First-principles data

Ga6N2P3As (#8) was studied in PET-OMat-S (machine-learned potential), where its cell volume per atom equals 17.9 Å³/atom.